{"compound": "Mn4Al3Si", "space_group": "P4/mmm", "method": "DFT-LDA", "net magnetization [μB/atom]": 0.69}